DFT results

an extra F atom in amorphous Cu50Ta50, in one cell, at the most stable site, with nearby atoms Ta 2.14, Ta 2.15, Ta 2.23, Ta 2.26 Å away, without zero-point energy | PBEsol on rescaled r²SCAN geometries (remark: not checked against measurements; a learned potential made the glass) | solution energy at the most stable site (per atom, from F2 gas) -2.32 eV
an extra B atom in amorphous WSi2, mean over cells, without zero-point energy | r2SCAN (remark: not checked against measurements; a site's energy may be too low, if the glass itself settled; the glass itself settled at a site, which makes this unsure; a most stable site has a host atom moved to another place, and a lower one may have been missed; a learned potential made the glass) | solution energy at the most stable site (per atom, from α-rhombohedral B) -0.17 eV
additional B atom in a-Ti35Al15N50, in one cell, at the most stable site, with nearby atoms N 1.44, N 1.46, N 1.53, Ti 2.39, Al 2.41 Å away, without zero-point energy | r2SCAN (remark: not checked against measurements; the glass itself settled at a site, which makes this unsure; a most stable site has a host atom moved to another place, and a lower one may have been missed; a learned potential made the glass) | solution energy at the most stable site (per atom, from α-rhombohedral B) -0.99 eV